RhTeBr (P2$_{1}$/m), free-standing 2D crystal, 4 layers
functional: r2SCAN+D3(BJ)
cleavage energy: 0.4 J m-2

Ge2Te3 (R-3m), sheet, 2 layers
functional: rev-vdW-DF2
cleavage energy: 0.4 J m-2

CaC$_{12}$ (P6/mmm), free-standing 2D crystal, 1 layer
functional: rev-vdW-DF2
cleavage energy: 0.5 J m-2

HfSeTe (P-3m1), free-standing 2D crystal, 5 layers
functional: rev-vdW-DF2
cleavage energy: 0.4 J m-2

PtSSe (C2/m), free-standing 2D crystal, 2 layers
functional: rVV10
cleavage energy: 0.5 J m-2

BiSb3S3Te3 (Pm), sheet, 1 layer
functional: rVV10
cleavage energy: 0.4 J m-2

At2Br (C2), sheet, 3 layers
functional: r2SCAN+D3(BJ)
cleavage energy: 0.2 J m-2

SnZnTe$_{2}$ (P6$_{3}$mc), free-standing 2D crystal, 3 layers
functional: r2SCAN+D3(BJ)
cleavage energy: 0.4 J m-2

Zr$_{3}$TaSe$_{8}$ (C2/m), free-standing 2D crystal, 1 layer
functional: r2SCAN+D3(BJ)-ATM
cleavage energy: 0.3 J m-2

ThOHCl (R-3m), free-standing 2D crystal, 2 layers
functional: rVV10
cleavage energy: 0.3 J m-2

La$_{2}$PbI$_{2}$ (R-3m), free-standing 2D crystal, 2 layers
functional: HSE06+D3
cleavage energy: 0.1 J m-2

PtSn$_{2}$Nb$_{2}$S$_{10}$ (Cm), free-standing 2D crystal, 1 layer
functional: r2SCAN+rVV10
cleavage energy: 0.3 J m-2

Hf2Zr2TiSe10 (Cm), sheet, 1 layer
functional: HSE06+D3
cleavage energy: 0.3 J m-2

PbCdBr$_{2}$I$_{2}$ (C2/m), free-standing 2D crystal, 4 layers
functional: r2SCAN+D3(BJ)
cleavage energy: 0.2 J m-2

BiAsSe3 (R3m), sheet, 3 layers
functional: rVV10
cleavage energy: 0.4 J m-2

WTe$_{2}$ (P-6m2), free-standing 2D crystal, 3 layers
functional: rVV10
cleavage energy: 0.5 J m-2

TaMoReSe$_{6}$ (Cm), free-standing 2D crystal, 1 layer
functional: r2SCAN+D3(BJ)
cleavage energy: 0.5 J m-2

Sn$_{2}$PtS$_{5}$Se (Cm), free-standing 2D crystal, 2 layers
functional: rVV10
cleavage energy: 0.4 J m-2

VTe$_{2}$H (R3m), free-standing 2D crystal, 1 layer
functional: r2SCAN+D3(BJ)
cleavage energy: 0.5 J m-2

Hf$_{2}$ZrSn$_{2}$S$_{10}$ (Cm), free-standing 2D crystal, 1 layer
functional: r2SCAN+D3(BJ)
cleavage energy: 0.3 J m-2

GeSeTe (P3m1), sheet, 4 layers
functional: r2SCAN+D3(BJ)
cleavage energy: 0.4 J m-2

LiZnCl$_{3}$ (C2/m), free-standing 2D crystal, 2 layers
functional: r2SCAN+D4
cleavage energy: 0.2 J m-2

Sb$_{6}$S$_{3}$Se$_{2}$Te$_{4}$ (Cm), free-standing 2D crystal, 1 layer
functional: PET-OMAD-S+D3(BJ) (machine-learned potential)
cleavage energy: 0.7 J m-2

W$_{2}$SnS$_{5}$Te (Cm), free-standing 2D crystal, 2 layers
functional: r2SCAN+rVV10
cleavage energy: 0.4 J m-2